{"compound": "TaSi", "space_group": "P213", "method": "PET-MAD-S 1.6 (machine-learned potential)", "cell volume per atom [Å3/atom]": 15}